Computed values

[HSE06] FeIn2SnO6 [R-3, #148], FM state: computed band-gap energy = 0.0 eV
[r2SCAN0] Ag6Si2O7 (silver disilicate) [P2/c, #13], +3% [010] uniaxial strain, lateral dimensions fixed: computed band-gap energy = 2.4 eV
[PBEsol] Sc4NbGa3 [I4/mmm]: computed band-gap energy = 0.0 eV
[HSE06] Na2ZnSnTe4 [I-4, #82]: computed band-gap energy = 2.0 eV